PBE0 run on MgPb2SSe2 (#164) finished: theoretical E_gap = 1.6 eV